Calculated properties

## TaRh6Pt5 in Cmmm, No. 65, V_Pt^0 (site 2 of 3), 36 atoms per supercell, pure elements as reference
GGA-PBEsol results
defect formation energy: 2.40 eV

## Ca6Zn5Ga in Cmmm, No. 65
HSE06 results
computed band gap: 0.00 eV